First-principles data

Calculations on the 3C polytype of SiC (F-43m) with antimony substituting for 3.12% of the silicon at a dopant density of 1.5×10²¹ cm⁻³ (periodically repeated neutral dopants, lattice constants fixed at the undoped r2SCAN values, no SOC) with DFT (r2SCAN) (remark: not checked against measurements) yield a n/N$_D$ of 1.
Calculations on a Zn atom (neighbours O at 1.92, 1.92 and 2.00 Å; nearest metal Ga at 2.88 Å; 2.09 Å from the defect) at an O vacancy (charge +1; the missing O was bonded to 1 In and 2 Zn; nearest metals In at 2.0 Å, Zn at 2.1 Å, Zn at 2.2 Å, In at 3.3 Å and Ga at 3.5 Å) in amorphous In-Ga-Zn oxide (In:Ga:Zn = 3:1:2) with LAK on r²SCAN geometries (remark: not checked against measurements; a learned potential made the glass; the isotropic part lacks core polarization; this form is never the stable one in HSE06) yield a ⁶⁷Zn isotropic hyperfine parameter A$_{iso}$ of 54.7 MHz, a principal value of A(⁶⁷Zn) with the smallest magnitude of 48.3 MHz, a zinc-67 principal hyperfine parameter A of intermediate magnitude of 49.7 MHz and a largest-magnitude principal value of the ⁶⁷Zn hyperfine tensor of 66.1 MHz.